Calculated properties

| Formula | Case | Theory | Remark | Result |
|---|---|---|---|---|
| (0001) surface of β-Si<sub>3</sub>N<sub>4</sub> bearing 6.0 NH<sub>2</sub> and 6.0 NH per square nanometer | band of the antisymmetric Si-N stretch of NH bonded to two Si (mixed with the bend of NH bonded to two Si; one mode per cell) at the reacting site before the step N-H* + MoF6 → N-MoF5* + HF, in-plane cell area of 1.5 nm² | r2SCAN+rVV10 | - | average bond length for the stretching mode 1.709 Å; longitudinal Cartesian force constant between the bonded atoms 20.4 eV/Å² |
| (101) surface of α-cristobalite SiO<sub>2</sub> with 4.9 Q³ silanols/nm² | band of the Si-O stretch of OH bonded to Si (mixed with the motion of the slab's own bonds; the 3rd highest in wavenumber of 3 such; one mode per cell) at the reacting site after the step O-H* + Si(nPr)(OMe)3 → O-Si(nPr)(OMe)2* + MeOH, in-plane cell area of 1.6 nm² | PBEsol | the product may have lower forms | average bond length for the stretching mode 1.641 Å |
| otherwise H-passivated Si(001)-(2×1) surface | band of the symmetric Si-H stretch of SiH3 bonded to Si (one mode per cell) at the reacting site after the step Si2H6(g) → SiH3* + SiH3* (at the two atoms of one dimer (bare Si and bare Ge)), in-plane cell area of 2.4 nm² | PBEsol | the product may have lower forms | average bond length for the stretching mode 1.500 Å |
| saturated AlN(10-10) with one Al–NH<sub>2</sub> bond per topmost Al and one N–H bond per topmost N | band of the Al-N stretch of NH bonded to Al and Hf (mixed with the motion of the slab's own bonds; one mode per cell) at the reacting site after the step N-H* + Hf(NEtMe)4 → N-Hf(NEtMe)3* + HNEtMe, in-plane cell area of 0.9 nm² | r2SCAN+rVV10 | the product may have lower forms | average bond length for the stretching mode 1.815 Å |
| hydroxylated α-Al<sub>2</sub>O<sub>3</sub>(0001) with a bridging OH density of 15.3 nm⁻² | band of the Al-O stretch of OH bonded to two Al (the lower in wavenumber of 2 such; 2 modes per cell) at the reacting site after the step O-H* + MoOCl4 → O-MoOCl3* + HCl, in-plane cell area of 1.4 nm² | PBEsol | the product may have lower forms | average bond length for the stretching mode 1.812 Å |